Calculated properties

formula  symmetry  functional  remark  piezoelectric stress coefficient e14 [C m⁻²]  piezoelectric stress coefficient e15 [C m⁻²]  piezoelectric stress coefficient e31 [C m⁻²]  piezoelectric stress coefficient e33 [C m⁻²]
SnAgLa3S7  P6_3, no. 173  r²SCAN  signs depend on the cell's orientation  -0.07  -0.13  -0.34  1.13